Computed values

We ran rev-vdW-DF2 on r2SCAN+rVV10 geometries on one CH4 molecule in TiSi₂O₆ in the amorphous state (at one cell's bottleneck, in a ring of 2 Ti, 5 Si and 7 O atoms, centred 1.8 Å from the nearest atom of the undisturbed glass, closest contact H to O 1.99 Å) (remark: not checked against measurements; a learned potential made the glass; bonds of the glass change; a lower path may be missing) and found that its permeation barrier (highest point on the lowest-barrier path through the glass, relative to the free gas) is 1.46 eV and its diffusion barrier (highest point on the lowest-barrier path through the glass, relative to the lowest-energy site) is 1.70 eV.
When one triplet O2 molecule in GeO₂ in the amorphous state is calculated with r2SCAN+rVV10 (remark: not checked against measurements; a learned potential made the glass; the search can miss sites where the gas takes an electron or reacts; in some cells the barrier is only a lower bound for its path), the overall permeation barrier along the optimal minimum-energy path (MEP) through the glass, referenced to the isolated gas species (5-cell median) is 0.40 eV, the activation energy for permeation with ZPE correction (peak of the most favourable route through the glass, measured from the free gas, median across 5 cells) is 0.45 eV, the 5-cell median of the bottleneck energy on the easiest diffusion path through the glass, relative to the most stable site is 0.70 eV and the ZPE-corrected diffusion barrier (highest point on the lowest-barrier path through the glass, relative to the most stable site, median of 5 cells) is 0.72 eV.
When one H2O molecule in Na₂Si₂O₅ in the amorphous state (at one cell's bottleneck, in a ring of 4 Na, 2 Si and 6 O atoms, centred 1.94 Å from the nearest atom of the undisturbed glass, closest contact H to O 1.48 Å) is calculated with PBE0-D3(BJ) on r2SCAN+rVV10 geometries (remark: not checked against measurements; a learned potential made the glass; bonds of the glass change; for the intact gas, which may also react with the glass; one of the path's saddles is unconfirmed, so the barrier may be too low; a lower path may be missing), the permeation barrier (highest point on the lowest-barrier path through the glass, relative to the free gas) is 0.26 eV and the diffusion barrier (highest point on the lowest-barrier path through the glass, relative to the lowest-energy site) is 1.34 eV.
When one triplet O2 molecule in HfAl₂O₅ in the amorphous state is calculated with PBE0-D3(BJ) on r2SCAN+rVV10 geometries (remark: not checked against measurements; a learned potential made the glass; the search can miss sites where the gas takes an electron or reacts; for the intact gas, which may also react with the glass; in some cells the gas is partly an ion, which semilocal DFT favours, or the barrier is only a lower bound for its path, or a lower path may be missing, or some of the gas's spin passes to the glass, or one of the path's saddles is unconfirmed, so the barrier may be too low, or what the saddle joins is unconfirmed, or the top is approximate, as no saddle converged, or another electronic state may be lower), the overall permeation barrier along the optimal minimum-energy path (MEP) through the glass, referenced to the isolated gas species (5-cell median) is 4.00 eV and the 5-cell median of the bottleneck energy on the easiest diffusion path through the glass, relative to the most stable site is 3.19 eV.
When one N2 molecule in amorphous SiO_x (x = 1.5) in a supercell of composition Si₄₄O₆₆ is calculated with PBE0-D3(BJ) on r2SCAN+rVV10 geometries (remark: not checked against measurements; the glass is a bond-switching model; in some cells the top is approximate, as no saddle converged), the overall permeation barrier along the optimal minimum-energy path (MEP) through the glass, referenced to the isolated gas species (5-cell median) is 1.04 eV.
We ran r2SCAN on r2SCAN+rVV10 geometries on one Ne atom in GeS₂ in the amorphous state (at one cell's bottleneck, centred 2.5 Å from the nearest atom of the undisturbed glass, closest contact Ne to S 2.80 Å) (remark: not checked against measurements; a learned potential made the glass; the top is approximate, as no saddle converged) and found that its permeation barrier (highest point on the lowest-barrier path through the glass, relative to the free gas) is 0.40 eV and its diffusion barrier (highest point on the lowest-barrier path through the glass, relative to the lowest-energy site) is 0.45 eV.
When one H2 molecule in amorphous LaAlO3 (at one cell's bottleneck, in a ring of 2 Al, 4 La and 6 O atoms, centred 1.61 Å from the nearest atom of the undisturbed glass, closest contact H to O 1.61 Å) is calculated with PBE0-D3(BJ) on r2SCAN+rVV10 geometries (remark: not checked against measurements; a learned potential made the glass; bonds of the glass change; for the intact gas, which may also react with the glass), the permeation barrier (highest point on the lowest-barrier path through the glass, relative to the free gas) is 1.32 eV and the diffusion barrier (highest point on the lowest-barrier path through the glass, relative to the lowest-energy site) is 1.35 eV.
We ran r2SCAN+rVV10 on one HF molecule in amorphous SiO2 of ordinary density, built by bond switching (remark: not checked against measurements; the glass is a bond-switching model) and found that its overall permeation barrier along the optimal minimum-energy path (MEP) through the glass, referenced to the isolated gas species (5-cell median) is -0.10 eV, its activation energy for permeation with ZPE correction (peak of the most favourable route through the glass, measured from the free gas, median across 5 cells) is -0.02 eV, its 5-cell median of the bottleneck energy on the easiest diffusion path through the glass, relative to the most stable site is 0.45 eV and its ZPE-corrected diffusion barrier (highest point on the lowest-barrier path through the glass, relative to the most stable site, median of 5 cells) is 0.46 eV.
When one Ar atom in Sc₂O₃ in the amorphous state (at one cell's bottleneck, centred 1.19 Å from the nearest atom of the undisturbed glass, closest contact Ar to Sc 2.52 Å) is calculated with PBE0-D3(BJ) on r2SCAN+rVV10 geometries (remark: not checked against measurements; a learned potential made the glass; bonds of the glass change; what the saddle joins is unconfirmed; a lower path may be missing; the top is approximate, as no saddle converged), the permeation barrier (highest point on the lowest-barrier path through the glass, relative to the free gas) is 5.08 eV and the diffusion barrier (highest point on the lowest-barrier path through the glass, relative to the lowest-energy site) is 3.54 eV.
We ran rev-vdW-DF2 on r2SCAN+rVV10 geometries on one NO molecule in amorphous carbon-doped silicon oxide (SiCOH) with a methyl/Si molar ratio of unity (represented by Si₂₂C₂₂O₃₃H₆₆) (remark: not checked against measurements; the glass is a bond-switching model; the search can miss sites where the gas takes an electron or reacts; in some cells the gas only turns or shifts at the saddle, or the barrier is only a lower bound for its path, or a lower path may be missing, or what the saddle joins is unconfirmed, or the top is approximate, as no saddle converged, or one of the path's saddles is unconfirmed, so the barrier may be too low) and found that its overall permeation barrier along the optimal minimum-energy path (MEP) through the glass, referenced to the isolated gas species (5-cell median) is 0.13 eV and its 5-cell median of the bottleneck energy on the easiest diffusion path through the glass, relative to the most stable site is 0.39 eV.
We ran r2SCAN on r2SCAN+rVV10 geometries on one N2 molecule in Y₂O₃ in the amorphous state (remark: not checked against measurements; a learned potential made the glass; in some cells the gas is partly an ion, which semilocal DFT favours, or a lower path may be missing, or one of the path's saddles is unconfirmed, so the barrier may be too low) and found that its overall permeation barrier along the optimal minimum-energy path (MEP) through the glass, referenced to the isolated gas species (5-cell median) is 3.63 eV.
We ran r2SCAN+rVV10 on one H2O molecule in borosilicate glass (BSG) with 4 B atoms per 15 Si atoms (Si₃₀B₈O₇₂ cell) (at one cell's bottleneck, in a ring of 8 Si, 2 B and 10 O atoms, centred 2.24 Å from the nearest atom of the undisturbed glass, closest contact H to O 2.07 Å) (remark: not checked against measurements; the glass is a bond-switching model) and found that its permeation barrier (highest point on the lowest-barrier path through the glass, relative to the free gas) is -0.18 eV, its diffusion barrier (highest point on the lowest-barrier path through the glass, relative to the lowest-energy site) is 0.40 eV and its ΔZPE (permeation barrier) is 0.08 eV.
We ran r2SCAN+rVV10 on one Ar atom in Hf₂Si₂O₅N₂ in the amorphous state (at one cell's bottleneck, centred 1.04 Å from the nearest atom of the undisturbed glass, closest contact Ar to O 2.51 Å) (remark: not checked against measurements; a learned potential made the glass; bonds of the glass change; what the saddle joins is unconfirmed; the top is approximate, as no saddle converged) and found that its permeation barrier (highest point on the lowest-barrier path through the glass, relative to the free gas) is 4.53 eV, its diffusion barrier (highest point on the lowest-barrier path through the glass, relative to the lowest-energy site) is 4.88 eV and its ΔZPE (permeation barrier) is 0.04 eV.
We ran r2SCAN on r2SCAN+rVV10 geometries on one NO molecule in porous organosilicate glass (SiCOH) with two methyl groups to three Si (modelled as Si27C18O45H54) (at one cell's bottleneck, centred 3.03 Å from the nearest atom of the undisturbed glass, closest contact O to H 2.99 Å) (remark: not checked against measurements; the glass is a bond-switching model; the search can miss sites where the gas takes an electron or reacts; a lower path may be missing; the top is approximate, as no saddle converged) and found that its permeation barrier (highest point on the lowest-barrier path through the glass, relative to the free gas) is -0.03 eV and its diffusion barrier (highest point on the lowest-barrier path through the glass, relative to the lowest-energy site) is 0.06 eV.
When one H2O molecule in CaMgSi₂O₆ in the amorphous state (at one cell's bottleneck, in a ring of 3 Mg, 2 Si and 5 O atoms, centred 1.52 Å from the nearest atom of the undisturbed glass, closest contact H to O 1.54 Å) is calculated with r2SCAN on r2SCAN+rVV10 geometries (remark: not checked against measurements; a learned potential made the glass; bonds of the glass change; for the intact gas, which may also react with the glass; one of the path's saddles is unconfirmed, so the barrier may be too low; a lower path may be missing), the permeation barrier (highest point on the lowest-barrier path through the glass, relative to the free gas) is 0.52 eV and the diffusion barrier (highest point on the lowest-barrier path through the glass, relative to the lowest-energy site) is 1.72 eV.
When one Ar atom in Si-rich hydrogenated amorphous silicon nitride (a-SiN:H, 13 at.% H, Si₅₂N₅₆H₁₆ supercell) (at one cell's bottleneck, in a ring of 6 Si and 4 N atoms, centred 1.04 Å from the nearest atom of the undisturbed glass, closest contact Ar to Si 2.35 Å) is calculated with r2SCAN+rVV10 (remark: not checked against measurements; the glass is a bond-switching model; bonds of the glass change), the permeation barrier (highest point on the lowest-barrier path through the glass, relative to the free gas) is 7.44 eV, the diffusion barrier (highest point on the lowest-barrier path through the glass, relative to the lowest-energy site) is 7.64 eV and the ΔZPE (permeation barrier) is 0.03 eV.